1. Cr2MnP3 (P-3m1): GGA-PBE density of states within about 0.4 eV of the Fermi level 0.665 states/eV per atom, spin polarisation near the Fermi level 8.14 %, largest spin moment on one atom 1.411 μB
2. Ta5NbN6 (Pmm2): r2SCAN meta-GGA density of states within about 0.4 eV of the Fermi level 0.049 states/eV per atom
3. MgNi2P (Pnma), -1% [001] uniaxial strain: GGA-PBEsol density of states within about 0.4 eV of the Fermi level 0.388 states/eV per atom, energy relative to the unstrained cell 0.500 meV/atom, uniaxial stress, positive in tension -1.368 GPa
4. TiPt3SSe7 (Pm), under an applied pressure of 3 GPa: r2SCAN meta-GGA (remark: doubtful) density of states within about 0.4 eV of the Fermi level 0.206 states/eV per atom
5. B2NP (P3m1): r²SCAN+D3(BJ) density of states within about 0.4 eV of the Fermi level 0.166 states/eV per atom
6. PdPt2Ni9 (Cmmm): DFT-LDA density of states within about 0.4 eV of the Fermi level 1.628 states/eV per atom, spin polarisation near the Fermi level -50.30 %, largest spin moment on one atom 0.679 μB
7. VSn3S7Se (P3m1), +2% biaxial strain in the (0001) plane: DFT-LDA density of states within about 0.4 eV of the Fermi level 0.317 states/eV per atom, spin polarisation near the Fermi level 69.47 %, largest spin moment on one atom 1.616 μB
8. InAu3O2 (Pmma), +0.75% [001] uniaxial strain: SCAN density of states within about 0.4 eV of the Fermi level 0.172 states/eV per atom
9. Si7Ge3Sn4 (Imm2), +1.5% [010] uniaxial strain, lateral dimensions fixed: GGA-PBEsol density of states within about 0.4 eV of the Fermi level 0.109 states/eV per atom, energy relative to the unstrained cell 1.885 meV/atom, uniaxial stress, positive in tension 1.689 GPa
10. Zr3Mo2WN6 (P3m1): GGA-PBEsol density of states within about 0.4 eV of the Fermi level 0.386 states/eV per atom
11. HfZrVRe3 (P63mc), +3% biaxial strain in the (0001) plane: LAK density of states within about 0.4 eV of the Fermi level 0.638 states/eV per atom
12. WMo7N8 (P3m1), (0001)-plane biaxial strain: -0.5%: GGA-PBEsol density of states within about 0.4 eV of the Fermi level 0.403 states/eV per atom, energy relative to the unstrained cell 1.124 meV/atom, mean in-plane stress, positive in tension -3.277 GPa
13. Hf5ZrN6 (P4/mmm): GGA-PBE density of states within about 0.4 eV of the Fermi level 0.296 states/eV per atom
14. RuCo2NiSi8 (C2/m), (100)-plane biaxial strain: +1%: r2SCAN meta-GGA density of states within about 0.4 eV of the Fermi level 0.338 states/eV per atom, energy relative to the unstrained cell 2.382 meV/atom, mean in-plane stress, positive in tension 3.057 GPa
15. Ga2NSb (Pm): LAK density of states within about 0.4 eV of the Fermi level 0.221 states/eV per atom
16. TaW2N3 (P-62c), (0001)-plane biaxial strain: +1.2%: GGA-PBEsol density of states within about 0.4 eV of the Fermi level 0.450 states/eV per atom, energy relative to the unstrained cell 6.693 meV/atom, mean in-plane stress, positive in tension 8.699 GPa